Calculated properties

1. Ir Σ19(331) GB with interstitial P at site 1: LDA (VASP, on a learned potential's structure, spin orbit: True) average segregation energy per defect -2.05 eV, GB energy -0.47 J/m2
2. a-Ti₀.₅₀Si₀.₅₀/Si interface model 15 with Sb_Si in plane 3 (site 4, 4 Si in the first shell): HSE06+SOC segregation energy ΔE_seg vs. bulk -0.79 eV, shift in the Schottky barrier for electrons -0.520 eV
3. Sb_Si at the a-Ti₀.₆₂(Si,Ge)0.38/Si₀.₅Ge₀.₅ contact (sample 3, plane 1, site 1, neighbors: 3 Ti, 2 Ge, 1 Si): HSE06+SOC segregation energy ΔE_seg vs. bulk -1.48 eV, shift in the Schottky barrier for electrons -0.039 eV
4. C for Ge in plane 2 (site 5, with 3 Ge and 1 Si as neighbours) at a contact of amorphous Ti0.50(Si,Ge)0.50 on Si0.5Ge0.5, wide sample 9: a tunnelling model on r2SCAN (our DFT code, on VASP's structure) decimal logarithm of the specific contact resistivity in ohm cm² -8.77
5. sulfur in place of germanium at site 3, coordinated to 4 Ti and 2 Si, inside the amorphous Ti₀.₃₃(Si,Ge)0.67 layer contacting the Si₀.₅Ge₀.₅ substrate (sample 3): r2SCAN volume change on adding the dopant -1.37 Å3, energy remaining after the dopant is removed 0.00068 eV, magnitude of the residual volume change ΔV_res after dopant removal 0.14 Å3
6. a Σ5(310) grain boundary in Mo with C in hole 1 and O in hole 2 and C for its tight atom: r2SCAN (our DFT code, on a learned potential's structure, grain ang: 15, mesh ang: 32, relaxed ang: 10) average segregation energy per defect -1.87 eV
7. O/Co(0001) at +2.4% strain: the mean of r2SCAN and BEEF-vdW adsorption energy of atomic oxygen at 1/4 monolayer coverage -2.70 eV, energy change on swapping the surface and subsurface layers under oxygen 0.00 eV/atom
8. C_Si at the a-Ti₀.₅₀Si₀.₅₀/Si contact (sample 14, plane 2, site 4, neighbours: 3 Ti, 3 Si): r2SCAN volume change on adding the dopant -7.16 Å3, energy remaining after the dopant is removed 0.00049 eV, magnitude of the residual volume change ΔV_res after dopant removal 0.083 Å3
9. Σ11(113) grain boundary in cobalt with carbon occupying interstitial position 1: r2SCAN (our DFT code, grain ang: 15, mesh ang: 45, relaxed ang: 10) average segregation energy per defect -0.7 eV, GB energy -0.52 J/m2
10. a Σ17(223) grain boundary in Cu with S for its roomy atom: r2SCAN (VASP, on a learned potential's structure, coarse mesh) average segregation energy per defect -0.17 eV
11. O2 on Ru(0001) at +2% strain, with oxygen at 3/4 ML: the mean of r2SCAN and BEEF-vdW E_act (O₂ diss.) 0.07 eV, O₂ dissociative chemisorption energy -3.35 eV, initial work function before O₂ adsorbs 6.50 eV
12. O-doped Ru (10-11) GB (substitutional, tight site): r2SCAN average segregation energy per defect -1.46 eV, GB energy -1.20 J/m2, excess volume 0.660 angstrom, GB resistance-area product (RA) 0.543 fΩ m²